First-principles data

Within r²SCAN, Rh3B2 [Fdd2] is found to have an elastic constant C11 of 378 GPa, an elastic constant C12 of 131 GPa, an elastic constant C13 of 187 GPa, an elastic constant C22 of 358 GPa, an elastic constant C23 of 259 GPa and an elastic constant C33 of 307 GPa.
Ca7TiN6 [Ibam] was studied in r²SCAN, where its elastic constant C11 equals 198 GPa, its elastic constant C12 equals 47.6 GPa, its elastic constant C13 equals 53.7 GPa, its elastic constant C22 equals 175 GPa, its elastic constant C23 equals 65.2 GPa and its elastic constant C33 equals 126 GPa.
Within r²SCAN, Ca3Y3ScS8 [R-3m] is found to have an elastic constant C11 of 133 GPa, an elastic constant C12 of 35.8 GPa, an elastic constant C13 of 44.2 GPa, an elastic constant C33 of 109 GPa, an elastic constant C44 of 54.2 GPa and an elastic constant C14 of -16.1 GPa.
P2TeSe6 [R3] was studied in r2SCAN+rVV10, where its elastic constant C11 equals 55.9 GPa, its elastic constant C12 equals 20.3 GPa, its elastic constant C13 equals 5.8 GPa, its elastic constant C33 equals 25.7 GPa, its elastic constant C44 equals 7.8 GPa and its elastic constant C14 equals -0.5 GPa.
Within r²SCAN, BaNpO4(OH)·H2O [P-1] is found to have an elastic constant C11 of 83.0 GPa, an elastic constant C12 of 26.1 GPa, an elastic constant C13 of 45.6 GPa, an elastic constant C22 of 73.1 GPa, an elastic constant C23 of 38.6 GPa and an elastic constant C33 of 90.6 GPa.
Y4SbS3 [Cmmm] was studied in r²SCAN, where its elastic constant C44 equals 33.8 GPa, its elastic constant C55 equals 90.7 GPa and its elastic constant C66 equals 33.3 GPa.
Within r²SCAN, LiPtGa2 [Fm-3m] is found to have an elastic constant C11 of 135 GPa, an elastic constant C12 of 114 GPa and an elastic constant C44 of 69.5 GPa.
Ca2AlSn2 [C2/m] was studied in r²SCAN, where its elastic constant C11 equals 63.2 GPa, its elastic constant C12 equals 37.6 GPa, its elastic constant C13 equals 20.7 GPa, its elastic constant C22 equals 69.8 GPa, its elastic constant C23 equals 32.6 GPa and its elastic constant C33 equals 87.6 GPa.
Within r²SCAN, LaZn3Al [I4mm] is found to have an elastic constant C11 of 147 GPa, an elastic constant C12 of 25.9 GPa, an elastic constant C13 of 55.7 GPa, an elastic constant C33 of 114 GPa, an elastic constant C44 of 53.0 GPa and an elastic constant C66 of 40.5 GPa.
Within r²SCAN, Ta4Nb5Pd2 [P-1] is found to have an elastic constant C45 of 1.6 GPa, an elastic constant C46 of -3.0 GPa and an elastic constant C56 of -3.3 GPa.
Ti3VFe4 [P4/mmm] was studied in r²SCAN, where its elastic constant C11 equals 219 GPa, its elastic constant C12 equals 49.3 GPa, its elastic constant C13 equals 53.8 GPa, its elastic constant C33 equals 228 GPa, its elastic constant C44 equals 66.8 GPa and its elastic constant C66 equals 69.8 GPa.
Pt2Ge3 [P6_3/mmc] was studied in r²SCAN (remark: elastically unstable), where its elastic constant C11 equals 184 GPa, its elastic constant C12 equals 138 GPa, its elastic constant C13 equals 94.3 GPa, its elastic constant C33 equals 264 GPa and its elastic constant C44 equals -5.4 GPa.
Sc3P2S [P-3m1] was studied in r²SCAN, where its elastic constant C11 equals 194 GPa, its elastic constant C12 equals 50.9 GPa, its elastic constant C13 equals 60.8 GPa, its elastic constant C33 equals 179 GPa, its elastic constant C44 equals 83.5 GPa and its elastic constant C14 equals 16.3 GPa.
TlTaSe3 [Pnma] was studied in r2SCAN+rVV10, where its elastic constant C11 equals 42.5 GPa, its elastic constant C12 equals 22.5 GPa, its elastic constant C13 equals 30.1 GPa, its elastic constant C22 equals 104 GPa, its elastic constant C23 equals 17.5 GPa and its elastic constant C33 equals 46.9 GPa.
Within r2SCAN+rVV10, C16H14OS [Pc] is found to have an elastic constant C11 of 16.9 GPa, an elastic constant C12 of 8.4 GPa, an elastic constant C13 of 10.1 GPa, an elastic constant C22 of 15.7 GPa, an elastic constant C23 of 10.0 GPa and an elastic constant C33 of 15.2 GPa.
Within r2SCAN+U, monoclinic Li2Co(SO4)2 is found to have an elastic constant C11 of 111 GPa, an elastic constant C12 of 44.9 GPa, an elastic constant C13 of 32.4 GPa, an elastic constant C22 of 93.6 GPa, an elastic constant C23 of 30.8 GPa and an elastic constant C33 of 79.1 GPa.